ZrCd (space group #123) by PET-OMAD, harmonic (on a structure that the potential relaxed and DFT didn't) => minimum optical mode frequency at Γ from a machine-learning force field (MLFF, imaginary modes negative) 131 cm^-1, ML-potential frequency of the top Gamma-point phonon excluding the LO shift 179 cm^-1, minimum phonon frequency over cell-doubling q-points with a machine-learned interatomic potential (negative values denote imaginary frequencies) 70 cm^-1, imaginary soft-mode frequency from an ML potential (most negative value, 0 if none) 0 cm^-1, maximum phonon frequency (machine-learning potential) 195 cm^-1, MLIP-predicted mean phonon wavenumber 118 cm^-1
ScCuZn2 (space group Fm-3m) by a learned potential, harmonic, on a structure that the potential relaxed and DFT didn't => minimum optical mode frequency at Γ from a machine-learning force field (MLFF, imaginary modes negative) 133 cm^-1, ML-potential frequency of the top Gamma-point phonon excluding the LO shift 277 cm^-1, minimum phonon frequency over cell-doubling q-points with a machine-learned interatomic potential (negative values denote imaginary frequencies) -21 cm^-1, imaginary soft-mode frequency from an ML potential (most negative value, 0 if none) -21 cm^-1, maximum phonon frequency (machine-learning potential) 282 cm^-1
TlGe2SbSe6 (space group #1), element: Tl by a learned potential, harmonic, on a structure that the potential relaxed and DFT didn't => minimum optical mode frequency at Γ from a machine-learning force field (MLFF, imaginary modes negative) 26 cm^-1, ML-potential frequency of the top Gamma-point phonon excluding the LO shift 310 cm^-1, minimum phonon frequency over cell-doubling q-points with a machine-learned interatomic potential (negative values denote imaginary frequencies) 8 cm^-1, imaginary soft-mode frequency from an ML potential (most negative value, 0 if none) 0 cm^-1, maximum phonon frequency (machine-learning potential) 320 cm^-1, MLIP-predicted mean phonon wavenumber 137 cm^-1
SrCaTi2O6 (space group Pmc21) by a learned potential, harmonic, on a structure that the potential relaxed and DFT didn't => minimum optical mode frequency at Γ from a machine-learning force field (MLFF, imaginary modes negative) 48 cm^-1, ML-potential frequency of the top Gamma-point phonon excluding the LO shift 850 cm^-1, minimum phonon frequency over cell-doubling q-points with a machine-learned interatomic potential (negative values denote imaginary frequencies) 81 cm^-1, imaginary soft-mode frequency from an ML potential (most negative value, 0 if none) 0 cm^-1, maximum phonon frequency (machine-learning potential) 855 cm^-1, MLIP-predicted mean phonon wavenumber 346 cm^-1